{"compound": "Ga2AlP3", "space_group": "P3m1", "method": "DFT (PBE)", "remark": "doubtful: it includes the strain energy of another functional's geometry", "formation energy [eV per atom]": -0.49}
{"compound": "tetragonal SnGeO4", "space_group": "P-42_1m", "method": "SevenNet-l3i5 (machine-learned potential)", "formation energy [eV per atom]": -1.59}
{"compound": "hexagonal Cd2SeTe", "space_group": "P-6m2", "method": "MACE-MPA-0 (machine-learned potential)", "formation energy [eV per atom]": -0.36}
{"compound": "HfTa3Al2C2", "space_group": "P3m1", "method": "DFT (PBE)", "formation energy [eV per atom]": -0.61}
{"compound": "tetragonal In3As2Sb", "space_group": "I-4m2", "method": "MS2", "formation energy [eV per atom]": -0.17}
{"compound": "orthorhombic MoW", "space_group": "Imma", "system": "C2/m before relaxation", "method": "PET-MAD-S 1.6 (machine-learned potential)", "formation energy [eV per atom]": -0.01}
{"compound": "monoclinic Ge2SSe3", "space_group": "C2", "method": "r2SCAN meta-GGA", "remark": "doubtful: it includes the strain energy of another functional's geometry", "formation energy [eV per atom]": -0.33}
{"compound": "AlTaO4", "space_group": "Pc", "method": "DFT (PBEsol)", "formation energy [eV per atom]": -2.97}
{"compound": "orthorhombic Sn2Cs2Cl3Br3", "space_group": "Pmmm", "method": "r2SCAN meta-GGA", "remark": "doubtful: it includes the strain energy of another functional's geometry", "formation energy [eV per atom]": -1.54}
{"compound": "rhombohedral Al2ScLaO6", "space_group": "R32", "method": "MACE-MPA-0+D3(BJ) (machine-learned potential)", "formation energy [eV per atom]": -3.46}
{"compound": "WMo3Ni2Pt2", "space_group": "Pmm2", "method": "PET-OMat-S (machine-learned potential)", "formation energy [eV per atom]": -0.15}
{"compound": "orthorhombic Ga8P3As5", "space_group": "Amm2", "method": "r2SCAN meta-GGA", "formation energy [eV per atom]": -0.48}